Computed values

At the the study of a defect in DD-RSH-CAM (with r2SCAN's lattice and size correction) level, a vanadium-for-Hf substitution in scheelite-type hafnium germanate shows a defect's donor level by DD-RSH-CAM, below the conduction-band bottom of 6.58 eV, a defect's acceptor level by DD-RSH-CAM, above the valence-band top of 2.26 eV and a defect's deepest level by DD-RSH-CAM, from the nearer band edge of 2.27 eV.
At the r2SCAN level, Hf10Ga3Sb3 (Fmm2) shows a shear modulus of 64 GPa and a Young's modulus of 164 GPa.
According to PET-MAD, on structures that it relaxed and DFT didn't, the (100) surface of PbCeV2O8 (I-4m2) (remark: on (100), nearest to O) has a barrier to splitting adsorbed CH4 by a learned potential, which relaxed the structures of 0.53 eV, a transition-state energy for splitting CH4 by a learned potential, which relaxed the structures of -0.05 eV and an energy of CH4's fragments side by side by a learned potential, which relaxed the structures of -0.10 eV.
According to HSE06+MBD-FI (on r2SCAN+rVV10's structures), tungsten sulfide selenide (WSeS) (P-3m1, trigonal) (scheme: MBD-FI, parts: layers) has an exfoliation energy in HSE06+MBD-FI of 19.2 meV/Å².
At the r2SCAN level, the (011) surface of GeW2O8 (P2/c) shows an ionization energy of 9.16 eV.
At the r2SCAN level, Ag1 Ga1 Hg2 Te4 (I-42m, tetragonal) shows a density of 6.84 g/cm³, an energy above competing phases of 3 meV/atom and a cohesive energy of 2.23 eV/atom.
At the r2SCAN+rVV10 level, Ag1 As16 In15 (I-43m, cubic) shows a density of 5.63 g/cm³, an energy above competing phases of 48 meV/atom, a cohesive energy of 3.16 eV/atom and a states at Fermi level of 0.18 per eV per atom.
At the HSE06 level, ZrTi3N4 (Cmmm) shows a computed band gap of 0.00 eV.
According to the RPA on parting layers (on PBEsol's orbitals, with r2SCAN+D4's spacing and relaxation), Al1 Ge1 Se3 (R-3, rhombohedral) has an exfoliation energy by the RPA of 15.9 meV/Å².
According to r2SCAN+rVV10, Cd1 Sn1 Te4 Tl2 (I-42m, tetragonal) has a density of 7.28 g/cm³, an energy above competing phases of -16 meV/atom and a cohesive energy of 2.80 eV/atom.
According to r2SCAN+rVV10, Hg2 Mg1 Te3 (010) (Cc, monoclinic) has a surface energy of 0.31 J/m2.
At the r2SCAN level, As23 Ir8 P1 (Pm, monoclinic) shows a net moment of 0.00 μB/atom.